compound, space group, system, theory, remark, result
F occupying the oxygen site in a-In₂O₃, -, "site: O, original coordination: 3 In (2.07, 2.08, 2.14 Å), Fermi level: CBM, reference states: ½F₂ and ½O₂", r2SCAN meta-GGA, a learned potential made the glass; not checked against measurements; one site in one model, formation energy in charge state +1 -2.10 eV
MgO, -, "substitutional phosphorus on the oxygen site, total magnetic moment 1 μB for q = +2 and 2 μB for q = +1", r2SCAN + one-dimensional multiphonon theory with HSE06 coupling, "one charge is never the lowest (negative U); a lower electronic state was found; one vibration describes it poorly; other routes probably dominate; such values missed their lab check badly, and real capture can be far faster", "direct non-radiative multiphonon capture cross-section for electrons at 300 K, defect initially in charge state +2 9.6e-18 cm²"
aqueous equilibrium [SiO(OH)3]⁻ + C2H5NO2 ⇌ [Si(C2H4NO2)(OH)4]⁻, -, "ligand, in any protonation state: glycinate", ωB97M-V/C-PCM//B3LYP-D4 with no outer waters, "not checked against measurements, and ωB97M-V/SMD's mean absolute error on binding constants is 8.1 log units", decimal logarithm of the equilibrium constant K at 25 °C 3.3
TaN, P-6m2, "F trapped at a vacancy of N, F next to 6 Ta and 8 N", PBEsol on rescaled r2SCAN geometries, not checked against measurements, "binding energy of interstitial fluorine to the vacancy excluding ZPE (positive for attraction) 3.30 eV; vacancy trap binding energy for the fluorine interstitial (attraction positive, r2SCAN ZPVE included) 3.36 eV"
"GaN(0001), with three F for every four top Ga atoms", -, "etch step *GaF2 + *N + HF(g) + HF(g) → *GaF2-F + *N-H + HF(g) (HF splitting its H-F bond over GaF2 and N, with a second HF as the proton's relay), 1.05 nm² surface cell", HSE06-D3(BJ)//r2SCAN+rVV10, not checked against measurements; a barrierless path may exist; a higher saddle may lie on the way; other bonds change too; the polar slab has an unscreened field; the product isn't quite the equation's; the saddle covers only a later part of the step; the saddle covers only part of the step, reverse barrier from the adsorbed products 0.75 eV
gas-phase reaction AsH2(tBu) + H2O → AsH(tBu)(OH) + H2, -, -, ωB97M(2)//PBE0-D3(BJ), not checked against measurements, ΔH_rxn at 298 K 24.4 kJ/mol
pair of neutral B and Cr atoms in vacuum, -, "head-on approach along the lowest potential curve found, at the stated c.m. energy", scalar-relativistic Hartree-Fock, not checked against measurements, distance of closest approach r0 at E = 3 eV 1.534 Å; distance of closest approach r0 at E = 10 eV 1.196 Å; distance of closest approach r0 at E = 30 eV 0.928 Å; distance of closest approach r0 at E = 100 eV 0.695 Å; distance of closest approach r0 at E = 300 eV 0.500 Å; distance of closest approach r0 at E = 1000 eV 0.3107 Å
monoclinic HfO₂, P2₁/c, "substitutional tellurium on the oxygen site, O site in a shell of 3 Hf, mean radius 2.08 Å, charge states +1 and 0 with net moments of 1 μB and 0 μB respectively", DD-r2SCAN, it has rearranged away from the named sites; one charge is never the lowest (negative U); such values missed their lab check, "energy released on relaxing charge state +1 from the equilibrium geometry of charge state 0 to its own 1.00 eV; Huang–Rhys S of the final charge state +1 after a vertical transition at the geometry of charge state 0 37; ħω_eff, charge state q = +1, along the +1/0 configuration coordinate 21 meV; energy released on relaxing charge state 0 from the equilibrium geometry of charge state +1 to its own 1.16 eV; Huang–Rhys S of the final charge state 0 after a vertical transition at the geometry of charge state +1 42; ħω_eff, charge state q = 0, along the +1/0 configuration coordinate 23 meV"
gas-phase dissociative ionization e⁻ + n-C3F7I → CF2ICF2 + CF3⁺ + 2 e⁻, -, parent molecule: heptafluoro-1-iodopropane, B2GP-PLYP-D3(BJ)//ωB97X-D3(BJ), this method's mean absolute error is over its lab check's limit, "Eth (thermochemical, 0 K) 12.78 eV"
(001)-oriented SrRuO₃/P4mm-PbTiO₃/SrRuO₃ heterostructure with SrO-terminated electrodes under short-circuit boundary conditions, -, "ferroelectric thickness 21 cation layers, TiO₂ terminal planes, cubic perovskite SrRuO₃ contacts strained to match the film, ideally abrupt interfaces, one domain", PBEsol with a finer k-mesh on r2SCAN+rVV10 geometries, "the same calculation in r2SCAN+rVV10 missed its lab check; sensitive to spin; carriers spilled into the film in r2SCAN+rVV10, so barriers and fields reflect a pinned band edge, not the interface; includes any change in the interface's bonding", change in electron Schottky barrier height on polarization reversal (P away from minus toward the electrode) 1.38 eV
"SiClCH₃* → CH₃* + SiCl* on Si-terminated RhSi(011) (MnP-type, b < a < c)", -, -, r2SCAN+rVV10//rev-vdW-DF2, the same calculation in rev-vdW-DF2 missed its lab check, Ea from the adsorbed reactant 1.00 eV
non-crystalline Ga-Zn oxide of metal composition Ga:Zn = 2:1, -, "O atom (bonded to 2 Ga and 1 Zn; 2.46 Å from the defect) at an O vacancy (charge +2; the missing O was bonded to 3 Ga; nearest metals Ga at 2.4 Å, Ga at 2.5 Å, Ga at 2.6 Å, Ga at 2.8 Å and Zn at 3.0 Å)", HSE06 on r2SCAN geometries, such values missed their lab check; a learned potential made the glass; includes a lasting rearrangement of the glass, ¹⁷O C_Q 5.11 MHz
pristine molybdenum (110) substrate, -, "C atom (in C5H13O2Si; bonded to 2 H, C and Si) of reacted Si(nPr)(OMe)3 (split into C5H13O2Si (on Mo) and CH3O (on Mo)), adsorbed at an areal density of 0.65/nm²", PBEsol ΔSCF on r2SCAN+rVV10 geometries, not checked against measurements; other products may be lower, "core-level C 1s binding-energy shift (relative to C bonded to 2 H, C and Si in gaseous Si(nPr)(OMe)3, after adding the adsorbate-free surface's work function) -1.01 eV"
clean (111) surface of copper, -, "reaction [I]* + Hf(NMe2)4 → NMe2* + [I]Hf(NMe2)3 (Hf(NMe2)4 = tetrakis(dimethylamido)hafnium) at a full inhibitor layer of iodoethane (bound by EtI → C2H5* + I*; 2.7 per nm²), less one molecule per cell,, supercell area 1.48 nm², p_gas = 10 Pa", transition-state theory on optB88-vdW//r2SCAN+rVV10, not checked against measurements; with estimated vibrations, base-10 logarithm of the unimolecular rate constant from the adsorbed state in s⁻¹ at 250 °C -1.9
aqueous cleavage of the Si-O bond of Si(CH2NH2)(OH)2-OSiH3 (a cluster model of a low-k film or a silane's monolayer) by water, -, "+3 explicit H2O, pure H2O, associative", ωB97M-V/C-PCM//B3LYP-D4, this method missed its lab check, Gibbs free energy barrier at 25 °C (largest rise from the reactants or any preceding minimum) 49.3 kJ/mol; log10 of the Eyring rate constant per bond (s⁻¹) in pure water at 25 °C 4.2
first intermediate in the aqueous cleavage of the Si-Si bond of Si(SiH3)F2-SiH3 (a cluster model of silicon) by H2F3⁻, -, "3 further explicit waters, etchant at 1 mol/L, associative path; at this point: adduct", B3LYP-D4/C-PCM, -, Si–Si distance to the leaving group 2.355 Å
rock-salt MgO with 1 Be for Mg in 16 formula units, -, "(001) film at +1% biaxial strain, space group Cm, pseudocubic axes a ≤ b, single domain at 0 K and fixed strain", DFT-LDA, "the same calculation in r2SCAN+rVV10 missed its lab check; r2SCAN+rVV10 misses the rise in permittivity seen in real (Be,Mg)O films", lowest principal static dielectric constant 9.22; intermediate principal value of the static permittivity tensor 10.5; ε_static (largest eigenvalue) 11.0
amorphous InGaZnO4 of low density (4.75 g/cm³), -, "In atom (with a share of the trapped electrons; neighbours O at 2.06, 2.13 and 2.22 Å; nearest metal Zn at 2.92 Å; 5.11 Å from the defect) at interstitial H (charge -1; as a hydroxyl; nearest metals Zn at 2.3 Å, In at 2.6 Å, In at 2.7 Å, In at 2.8 Å and Ga at 2.9 Å)", r2SCAN meta-GGA, "a learned potential made the glass; metals trap two of the electrons, and in HSE06 such forms are almost never as stable as charge +1; includes a lasting rearrangement of the glass", sphere-projected s population difference for the same atom (defective minus defect-free) 0.15
6.25% Ce-substituted polar orthorhombic HfO₂ (Pca21) with layer-by-layer dopant filling of adjacent cation planes normal to b, -, "mechanically free, Hf₃₀Ce₂O₆₄ cell, homogeneous polarization reversal along the pathway through the tetragonal polymorph", r2SCAN+rVV10, -, mean anion displacement relative to the cations 0.563 Å; average effective charge carried by an anion during switching -1.94 e
amorphous In-Ga-Zn oxide (In:Ga:Zn = 3:1:2), -, "In atom (bonded to 5 O and 1 H; to 6 O without the defect; 2.20 Å from the defect) at an O vacancy holding one H (charge +1; as H on metal; the missing O was bonded to 3 In; nearest metals In at 2.0 Å, In at 2.0 Å, In at 2.2 Å, Ga at 3.5 Å and Zn at 3.7 Å)", HSE06 on r2SCAN geometries, "such values missed their lab check, which had only other elements; a learned potential made the glass", C_Q (e²qQ/h) of ¹¹⁵In -230 MHz
6-layer stack of BN in Ab Bc Ab Bc Ab Bc stacking, -, "stacking notation starts at the bottom, capitals mark anions", DFT-LDA, not checked against measurements, avg. ESP at layer 2 atoms minus avg. ESP at layer 1 atoms (bottom-up numbering) 157.5 mV; avg. ESP at layer 3 atoms minus avg. ESP at layer 2 atoms (bottom-up numbering) -136.5 mV; avg. ESP at layer 4 atoms minus avg. ESP at layer 3 atoms (bottom-up numbering) 136.6 mV; avg. ESP at layer 5 atoms minus avg. ESP at layer 4 atoms (bottom-up numbering) -136.7 mV; avg. ESP at layer 6 atoms minus avg. ESP at layer 5 atoms (bottom-up numbering) 126.3 mV
reaction Sc(Me-amd)* → Sc* + Me-amd* on Al/Sc-terminated Al3Sc(111), -, "Me-amd: N,N'-dimethylacetamidinate", optB88-vdW//rev-vdW-DF2, this method puts whole depositions too far uphill, reaction energy for separately adsorbed reactants and products 0.98 eV
atomic Cl adlayer on W(110), -, surface cell area 1.14 nm², r2SCAN+rVV10//rev-vdW-DF2, lies above a mixture of thinner and denser layers in rev-vdW-DF2, "integral formation energy per adsorbate at 11.4 nm⁻², referred to gaseous Cl₂ -2.45 eV"
perovskite-phase SrTiO₃ with Hf occupying 1 of the Ti sites in 4 formula units, -, "epitaxial (110) film, 0% in-plane biaxial strain, P1 symmetry, axes apc ≤ bpc", PBEsol on r2SCAN+rVV10 geometries, this method missed its lab check; for one orientation of the dopants, a-axis high-frequency permittivity ε∞ 5.57; high-frequency relative permittivity ε∞ in the b direction 5.57; ε∞ along c 5.54